According to rev-vdW-DF2, Pd4Y3 (#148) has an electronic density of states near the Fermi level (within about 0.4 eV) of 0.526 states/eV per atom. According to LAK, vanadium incorporated on the Hf sublattice in Ti2ZrHfN4 (#65) (on 1 of 4 sublattice sites) has an electronic density of states near the Fermi level (within about 0.4 eV) of 0.416 states/eV per atom, a net spin magnetisation per cell of 0.019 Bohr magnetons and a highest spin magnetic moment among all atomic sites of 0.102 Bohr magnetons. According to DFT (PBE), AuCu3-type lanthanum tristannide (remark: doubtful) has an electronic density of states near the Fermi level (within about 0.4 eV) of 0.564 states/eV per atom. According to SCAN, CrMoSr2O6 (#123) (remark: not the ground state) has an electronic density of states near the Fermi level (within about 0.4 eV) of 0.189 states/eV per atom, a spin polarisation near the Fermi level of -41.67 % and a highest spin magnetic moment among all atomic sites of 2.656 Bohr magnetons. According to DFT (PBE), a neutral vacant C site (site 2 of 3) in Ti8C5 (#166) (26-atom supercell) has an electronic density of states near the Fermi level (within about 0.4 eV) of 0.517 states/eV per atom. At the DFT-LDA level, the neutral Ni self-interstitial in Ni2PtIrSi4 (#6) (32-atom supercell) shows an electronic density of states near the Fermi level (within about 0.4 eV) of 0.263 states/eV per atom. At the DFT (PBEsol) level, N incorporated on the O sublattice in CoPtO2 delafossite (with 12.5% nitrogen) (remark: doubtful) shows an electronic density of states near the Fermi level (within about 0.4 eV) of 0.384 states/eV per atom. According to RPBE, the (100) surface of PdNiGe2 (Pmn21) (7.1 Å film) has an electronic density of states near the Fermi level (within about 0.4 eV) of 0.505 states/eV per atom. At the DFT (PBEsol) level, a neutral Al-on-Mn antisite defect in Cu2Sb-type manganese aluminum germanide (#129) (24-atom supercell) shows an electronic density of states near the Fermi level (within about 0.4 eV) of 0.512 states/eV per atom, a spin polarisation near the Fermi level of -30.18 %, a net spin magnetisation per cell of 11.35 Bohr magnetons and a highest spin magnetic moment among all atomic sites of 1.974 Bohr magnetons. At the DFT (PBE) level, CuCo3WTa (#160) shows an electronic density of states near the Fermi level (within about 0.4 eV) of 1.296 states/eV per atom. At the rSCAN level, Cl substituting for N (next to 1 Hf, 2 Mo and 3 Ti) in Hf3Ti2MoN6 (Pm) (16.7% Cl) shows an electronic density of states near the Fermi level (within about 0.4 eV) of 0.328 states/eV per atom. At the WC level, a neutral vacant Hf site (13-fold site) in V2Hf2GeSi (#99) (24-atom supercell) shows an electronic density of states near the Fermi level (within about 0.4 eV) of 0.637 states/eV per atom. At the DFT-LDA level, a neutral vacant Ga site in copper gallium disulfide (#166) (28-atom supercell) shows an electronic density of states near the Fermi level (within about 0.4 eV) of 0.433 states/eV per atom. At the LAK level, Fe substituting for Ta in TaMoSe4 (P-6m2) (1 in 4) (remark: doubtful) shows an electronic density of states near the Fermi level (within about 0.4 eV) of 0.165 states/eV per atom. According to r2SCAN meta-GGA, ZrHf4C5 (#12) has an electronic density of states near the Fermi level (within about 0.4 eV) of 0.127 states/eV per atom. At the r2SCAN meta-GGA level, Ag incorporated on the Pt sublattice in L1₁-ordered CuPt (with 6.25% silver) shows an electronic density of states near the Fermi level (within about 0.4 eV) of 0.456 states/eV per atom. According to DFT (PBEsol), InAlNSb (P3m1) has an electronic density of states near the Fermi level (within about 0.4 eV) of 0.230 states/eV per atom. At the MS2 level, S incorporated on the P sublattice (next to 3 Mo, 1 Ta and 2 W) in Mo2WTaP4 (#38) (with 8.33% sulfur) shows an electronic density of states near the Fermi level (within about 0.4 eV) of 0.453 states/eV per atom. At the r2SCAN meta-GGA level, a neutral vacant Ta site (site 1 of 3) in NbTaC2 (#143) (36-atom supercell) shows an electronic density of states near the Fermi level (within about 0.4 eV) of 0.296 states/eV per atom. According to r2SCAN meta-GGA, C incorporated on the B sublattice in molybdenum tetraboride (#71) (on 1 of 20 sublattice sites) has an electronic density of states near the Fermi level (within about 0.4 eV) of 0.110 states/eV per atom. According to DFT-LDA, vanadium incorporated on the W sublattice in WNbSe4 (#187) (on 1 of 4 sublattice sites) (remark: doubtful) has an electronic density of states near the Fermi level (within about 0.4 eV) of 0.529 states/eV per atom. According to r2SCAN+rVV10, Al2RhIrRu2Ti2 (#107) has an electronic density of states near the Fermi level (within about 0.4 eV) of 0.247 states/eV per atom. At the DFT (PBEsol) level, C incorporated on the N sublattice (site 1 of 2) in NbTaN (#157) (on 1 of 9 sublattice sites) shows an electronic density of states near the Fermi level (within about 0.4 eV) of 0.363 states/eV per atom. At the DFT (PBE) level, Zn incorporated on the Ni sublattice (site 1 of 3) in Ni3Co2Fe3 (#115) (with 16.7% zinc) shows an electronic density of states near the Fermi level (within about 0.4 eV) of 0.885 states/eV per atom, a spin polarisation near the Fermi level of -47.75 %, a net spin magnetisation per cell of 24.67 Bohr magnetons and a highest spin magnetic moment among all atomic sites of 2.626 Bohr magnetons. At the r2SCAN meta-GGA level, tungsten mononitride (#186) shows an electronic density of states near the Fermi level (within about 0.4 eV) of 0.649 states/eV per atom. At the DFT (PBEsol) level, SnIn (#221) (remark: doubtful) shows an electronic density of states near the Fermi level (within about 0.4 eV) of 0.419 states/eV per atom. At the PBE+D3(BJ) level, a neutral Zn-on-Cu antisite defect in ZnCuCl4 (#115) (24-atom supercell) (remark: doubtful) shows an electronic density of states near the Fermi level (within about 0.4 eV) of 0.433 states/eV per atom, a spin polarisation near the Fermi level of -50.27 % and a net spin magnetisation per cell of 2.86 Bohr magnetons. At the r2SCAN meta-GGA level, MoW3S4Te4 (#6) (remark: doubtful) shows an electronic density of states near the Fermi level (within about 0.4 eV) of 0.244 states/eV per atom. According to WC, PtMg2Li (#166) (biaxially strained by +2% in the (111) plane) has an electronic density of states near the Fermi level (within about 0.4 eV) of 0.354 states/eV per atom. At the DFT (PBE) level, iridium shows an electronic density of states near the Fermi level (within about 0.4 eV) of 0.866 states/eV per atom. According to DFT-LDA, Al3In3Au2Co2 (#6) has an electronic density of states near the Fermi level (within about 0.4 eV) of 0.358 states/eV per atom. According to rSCAN, Cd substituting for Al in NiAl2 (P-3m1) (25% Cd) has an electronic density of states near the Fermi level (within about 0.4 eV) of 0.431 states/eV per atom.